Simulation summary

Al3B2As5 in R3m, no. 160, (10-10) in-plane biaxial strain of +1.2% by HSE06 → computed band-gap energy 1.16 eV
BaSrFe2Rh2P4 in C222 by PBEsol → vL (polycrystal) 5.297 km s⁻¹, transverse sound velocity vt of the polycrystalline aggregate 3.028 km s⁻¹, Debye characteristic temperature from elastic data 384.4 K
In in R-3m by HSE06 (remark: doubtful: it includes the strain energy of another functional's geometry) → total-energy difference E − E_I4/mmm 6.13 meV atom⁻¹
Hg2Zn3Se4Te in R3m, at 2 GPa by r²SCAN → cell parameter a 4.157 Å, unit-cell edge length c 51.44 Å, density 6.734 g cm⁻³, average nearest-neighbor distance ⟨dNN⟩ 2.511 Å, minimum first-shell coordination distance d_min of Hg 2.608 Å, longest Hg–neighbour distance in the first coordination sphere 2.625 Å
La4Al3PtGe4 in C2 by PBEsol → formation energy per atom -0.82 eV atom⁻¹
CaMgF4 in I41/a, no. 88 by PBEsol → static relative permittivity 19.9
Ti2PdB2 in Cmmm, no. 65 by HSE06 → density of states N(E) averaged over approximately EF ± 0.2 eV 0.406 states/eV per atom
ordered SrSe0.8Te0.2 in Immm, no. 71 by HSE06 → computed band-gap energy 2.78 eV
RbCsI2S6 in Pm by PBEsol → Debye characteristic temperature from elastic data 166.2 K
Rb2CuAuC4 in Pmmm, at 1.5 GPa by PBEsol → lowest zone-center optical phonon frequency (negative if imaginary) 27.21 cm^-1
Ca2LaTaO6 in R-3, at 5 GPa by optB88-vdW → computed minimum direct energy gap 3.927 eV
LiCaAs in P4/nmm by r²SCAN → CBM effective mass 0.24 m_e